DFT results

Q: What does ωB97X-D3(BJ) give for the protonolysis reaction Ni(CH2CHCH2)2(g) + N2H4(g) → Ni(CH2CHCH2)(NH2NH)(g) + CH3CHCH2(g)?
A: The 298 K reaction entropy at 1 bar is 22.1 J/(mol K) and the zero-point energy difference (products minus reactants) is -0.8 kJ/mol.

Q: What does r2SCAN+rVV10 give for polar orthorhombic (Pca21) HfO2 with Ti on 12.5% of the cation sites ((111) film at +2% biaxial strain, one quasi-random Hf28Ti4O64 cell, single domain, axis 1 the long one and 3 along the polarization as counted from fluorite) (remark: not checked against measurements)?
A: The elastic stiffness coefficient c44 (Voigt notation) is 84 GPa, the elastic stiffness coefficient c55 (Voigt notation) is 35 GPa and the elastic stiffness coefficient c66 (Voigt notation) is 105 GPa.

Task: estimate the r2SCAN with semicore states result for the 28 In atoms in amorphous phase of In-Ga-Zn-O with 2:2:1 cation stoichiometry (defect-free, quenched sample 1) (remark: such values missed their lab check, which had only other elements; a learned potential made the glass).
Answer: avg. ¹¹⁵In QCC magnitude (C_Q, all sites) 218 MHz, ⟨abs(C_Q)⟩ of ¹¹⁵In over the 12 sites with 5 In–O bonds each 231 MHz and ⟨abs(C_Q)⟩ of ¹¹⁵In over the 15 sites with 6 In–O bonds each 202 MHz

Task: estimate the ωB97M-V/SMD//B3LYP-D4 result for the intermediate in the aqueous oxidation of the Si-Si bond of Si(GeH3)2(OH)-SiH3 (a cluster model of SiGe) by HO2⁻ (3 further explicit waters, etchant at 1 mol/L, multistep oxidation; at this point: adduct).
Answer: Wiberg bond order between the central Si and the leaving Si 0.89, IAO net charge q(Si) of the central atom 0.87 e and q_IAO(leaving Si) 0.30 e

Task: estimate the HSE06 on r2SCAN geometries result for an O atom (bonded to 3 In and 1 Zn; 2.90 Å from the defect) at interstitial H (charge -1; as a hydroxyl; nearest metals Zn at 2.3 Å, Zn at 2.5 Å, In at 2.8 Å, In at 2.8 Å and Zn at 2.9 Å) in amorphous phase of In-Ga-Zn-O with 3:1:2 cation stoichiometry (remark: such values missed their lab check; a learned potential made the glass; it may ionize in a larger cell; metals trap two of the electrons, and in HSE06 such forms are almost never as stable as charge +1; the sign means little, as η is near 1).
Answer: ¹⁷O quadrupole coupling constant (C_Q) 3.20 MHz

Q: What does a mean-field microkinetic model on r2SCAN+rVV10//rev-vdW-DF2 (worse than guessing on published processes) give for thermal ALD of RuAl on Al-terminated RuAl(100) using RuF5 and then Al(C2H5)3 (doses: 10 Pa for 2 s then 100 Pa for 10 s, with 5 s purges) (remark: this model missed its lab check; saturation is unsure, as dense layers rebuild the surface; no growth of RuAl, with solid AlF3 favoured; that may be false, as this functional puts deposition too far uphill)?
A: The net Al GPC at 100 °C is 0.00 atoms/nm² and the net Ru GPC at 100 °C is 0.00 atoms/nm².

Task: estimate the transition-state theory on optB88-vdW//r2SCAN+rVV10 result for bis(ethylbenzene)molybdenum adsorbed on a full inhibitor layer of acetic acid (bound by AcOH → C2H3O2* + ½ H2; 5.6 per nm²), less one molecule per cell, on bare TiN(100) (1.78 nm² cell) (remark: not checked against measurements; with estimated vibrations).
Answer: Arrhenius activation energy of molecular desorption at 250 °C 1.17 eV, log10 of the rate constant for non-dissociative desorption in s⁻¹ at 150 °C 4.5, log10 of the rate constant for non-dissociative desorption in s⁻¹ at 250 °C 7.2 and log10 of the rate constant for non-dissociative desorption in s⁻¹ at 350 °C 8.9

Q: What does scalar-relativistic r2SCAN give for a pair of neutral Ca and Cr atoms in vacuum (lowest electronic state found, head-on collision, by centre-of-mass energy) (remark: not checked against measurements)?
A: The distance of closest approach r0 at E = 1 eV is 2.148 angstrom, the distance of closest approach r0 at E = 3 eV is 1.771 angstrom, the distance of closest approach r0 at E = 10 eV is 1.446 angstrom, the distance of closest approach r0 at E = 30 eV is 1.193 angstrom, the distance of closest approach r0 at E = 100 eV is 0.920 angstrom and the distance of closest approach r0 at E = 300 eV is 0.697 angstrom.

Q: What does RPBE on rescaled r2SCAN geometries give for interstitial H paired with Si substituting for Cu in copper (Fm-3m) (108-site supercell) (remark: not checked against measurements)?
A: The binding energy of the lowest-energy configuration found (positive = attractive) is 0.001 eV.

Q: What does r2SCAN+rVV10 give for AlN(10-10), with one F on each top Al and one H on each top N, after replacing 6.5 N per nm² by 3 F each (0.93 nm² cell) (remark: a rebuilt layer, which a real surface needn't reach)?
A: The mean QTAIM (Bader) atomic charge of added F bonded to 2 Al is -0.91 e and the mean bonded F-Al interatomic distance, added F attached to 2 Al is 1.830 angstrom.

Q: What does ωB97X-D3(BJ) give for the protonolysis reaction SiH2Cl2(g) + CH3CH(CH3)OH(g) → SiHCl2OCH(CH3)2(g) + H2(g)?
A: The 298 K reaction entropy at 1 bar is -52.1 J/(mol K) and the zero-point energy difference (products minus reactants) is -17.7 kJ/mol.

Q: What does LAK + Boltzmann transport with a constant relaxation time give for Cu2TiAl (Fm-3m) (r2SCAN structure) (remark: the same calculation in r2SCAN missed its lab check on Hall coefficients for a constant mean free path)?
A: The ordinary Hall coefficient for ωcτ ≪ 1 at 295 K (RH < 0 for electrons) is -2.05 ×10⁻¹⁰ m³/C.

Task: estimate the r2SCAN+rVV10 result for Zr-substituted Mo(110) with 25% Zr in the first atomic layer (remark: the added element's arrangement is assumed).
Answer: vacuum work function 4.4 eV

Task: estimate the PBEsol on r2SCAN geometries result for Ru_i in amorphous HfSiO4 (charge +2, mean over cells) (remark: not checked against measurements; a learned potential made the glass).
Answer: activation barrier for moving 10 Å from the ground-state site 1.79 eV

Task: estimate the rev-vdW-DF2 result for Al_Zr in ZrSi2(021) (Si-terminated, site depth 4.3 Å) (axes c < a < b).
Answer: height of Al relative to the top atomic plane of the clean surface -4.29 angstrom, off-center displacement of Al 0.35 angstrom, Al–Si NN distance 2.57 angstrom, Bader charge on Al 1.59 e and max. host atom displacement 0.09 angstrom

Q: What does ωB97M-V//r2SCAN+rVV10 give for SiMe3(NHSiMe3) adsorbed on fluorinated α-Al2O3(0001), with 15.3 bridging F per nm² (coverage 0.73 per nm², intact) (remark: not checked against measurements)?
A: The adsorption energy, negative when adsorption is favourable is -0.51 eV.

Q: What does ωB97M-V//ωB97X-D3(BJ) give for the gas-phase dissociation GaMe(NCO) → Ga(NCO) + CH3 (remark: not checked against measurements)?
A: The bond dissociation energy at 0 K is 0.88 eV.

Task: estimate the RPBE ΔSCF on r2SCAN+rVV10 geometries result for a surface Ru atom (bonded to 9 Ru, and to Si of the adsorbate; level with the adsorbate-free surface's top heavy atom; one of 3 alike) beside reacted SiCl2 (split into ClSi (on Ru) and Cl (on Ru)) on pristine Ru(0001) (coverage 0.99 per nm²) (remark: its lab check passed, but had no case like this; other products may be lower).
Answer: Ru 3d5/2 core-level binding energy relative to EF (calibrated against one experimental peak) 279.60 eV and Ru 3d5/2 core-level shift with respect to the substrate line -0.40 eV

Task: estimate the ωB97M-V/SMD//B3LYP-D4 result for Si-N bond breaking in silicon nitride (modeled by the cluster Si(NHSiH3)2F-NHSiH3) by an aqueous F⁻/NH4⁺ etchant (3 further explicit waters, etchant at 1 mol/L, its parts already together, associative path) (remark: this method missed its lab check; ωB97M-V's Si-N barriers are far below those from measured etch rates).
Answer: contribution of the gas-phase electronic energy to Δ‡G at T = 25 °C -58.5 kJ/mol, implicit solvation term in ΔG‡ (25 °C) 32.8 kJ/mol, ΔZPVE term in ΔG‡ (25 °C) 9.9 kJ/mol, thermal enthalpy correction to ΔG‡ (excluding ZPE) at 25 °C -1.5 kJ/mol and entropy term (-TΔS) of the free energy barrier at 25 °C 60.0 kJ/mol

Q: What does rev-vdW-DF2 give for the reaction W(OH)F4* + H* → WF4* + H2O* on W(110) (remark: the saddle is only one stage's, and another may be higher; DFT didn't follow the whole path)?
A: The W-O separation at the saddle point for the dissociating bond is 2.13 angstrom, the O-H bond length in the transition state (forming bond) is 1.17 angstrom, the ν‡ (magnitude of the imaginary frequency, fixed slab) is 975 cm-1, the net Bader charge on the adsorbate in the activated complex is -1.09 e and the ZPVE correction to the forward barrier height is -0.05 eV.

Task: estimate the harmonic transition-state theory on r2SCAN+rVV10//rev-vdW-DF2 result for CCHCH2CCCH2CH2CHO(ads) → CCHCH2CCCH2CH2CO(ads) + H(ads) on the Ir(211) surface (remark: the same calculation in rev-vdW-DF2 missed its lab check on barriers).
Answer: log10(kf/s⁻¹) at 200 °C 10.5, log10(kf/s⁻¹) at 300 °C 11.0, log10(kf/s⁻¹) at 400 °C 11.4 and base-10 logarithm of the per-site reverse rate constant in s⁻¹ at 300 °C and unit coverages 3.8

Task: estimate the ωB97M-V//ωB97X-D3(BJ) result for gaseous RhCp(PF3) (name: (cyclopentadienyl)(trifluorophosphine)rhodium) (remark: a ground state's spin is unsure).
Answer: E(cation//cation) − E(cation//neutral) -0.38 eV and ΔE_relax (anion, neutral geometry → anion geometry) -0.48 eV

Q: What does LAK + Landauer transport give for the interface between bcc Mo(110) and fcc Cu(111) containing 7.8 carbon atoms per square nanometer (listed from the bottom up, matched at 11:14 surface cells, strained by up to 1.7%, each crystal's close-packed rows turned from the last one's by 4°) (remark: the same calculation in r2SCAN missed its lab check on sharp joins of pure metals; an idealized interface; a lower structure may exist)?
A: The RA is 1.25 fΩ m², the mean electron reflection probability for incidence from the lower Mo is 57.8 %, the mean electron reflectivity seen from the upper Cu is 58.4 % and the Landauer conductance per unit area is 0.4647 ×10¹⁵ S/m².

Q: What does r2SCAN+rVV10 give for a short-circuited TiN(111)/Zn0.67Mg0.33O(0001)/TiN(111) capacitor with a wurtzite film and Ti-terminated electrodes (8 cation planes thick, ordered alloy with zigzag chains of the rarer cation, rock-salt TiN strained to fit the film, single domain, planes counted from the interface that the polarization points away from) (remark: not checked against measurements; the electrode is strained by up to 6.1%; an interface reacted)?
A: The local cation–anion polar displacement normal to the interface at cation plane 7 is 0.70 angstrom and the local cation–anion polar displacement normal to the interface at cation plane 8 is -1.41 angstrom.